Computed values

We ran r²SCAN on barium hafnium telluride (BaHfTe3) in Cmcm, no. 63 and found that its formation energy from the elements is -1.4 eV atom⁻¹. When barium calcium titanium oxide (Ba2CaTi3O9) in P3m1, no. 156 is calculated with HSE06, the computed energy gap is 3.9 eV. We ran r²SCAN on Cs6LiGa4NbS12 in C2, no. 5 and found that its bulk modulus is 16 GPa. We ran r²SCAN on calcium osmium silicide (CaOsSi2) in Cmcm, no. 63 and found that its net magnetization is 0.0 μB/atom. When the (20-21) surface of ReAu11Bi6Sb12Te6 in P3 is calculated with r²SCAN, the surface energy σ is 0.5 J m⁻². We ran r²SCAN on a (001) slab of Sr-Mg-Pd compound SrMgPd in Pnma, no. 62 and found that its surface energy σ is 0.8 J m⁻². We ran HSE06 on α-quartz-type GaAsO4 and found that its computed energy gap is 5.4 eV. We ran r²SCAN on HfTaV2ReOs in Cm, no. 8 and found that its elastic shear modulus is 91 GPa and its E is 244 GPa. We ran HSE06+D3 on nickel molybdenum sulfide (NiMo17S36) in Amm2, no. 38 (non-spin-polarized) and found that its computed energy gap is 0.5 eV. We ran HSE06 on yttrium copper oxide (YCu2O4) in C2/c, no. 15 and found that its volume per atom is 11 A^3/atom. We ran r²SCAN on the Ca-Cu-Al compound CaCuAl in Imma, no. 74 and found that its volume per atom is 19 A^3/atom. We ran HSE06 with spin-orbit coupling where it matters, averaged at 300 K, over all directions on Al3AsS3 in Pmn21 and found that its avg. mh* at the HSE06 level is 0.42 mₑ. We ran r²SCAN on Ca12CoMn3Zr16O48 in P1, no. 1 and found that its volume per atom is 13 A^3/atom. We ran r2SCAN+rVV10 on a (11-26) slab of RbTl3Cl2F2 in R-3m, no. 166 and found that its surface energy σ is 0.3 J m⁻². We ran HSE06 on Mg8Hg2AlMoTe12 in P1 and found that its computed energy gap is 0.9 eV. We ran r²SCAN on the Sc-Ir-Hg compound Sc4Ir3Hg2 in R-3m, no. 166 and found that its volume per atom is 20 A^3/atom.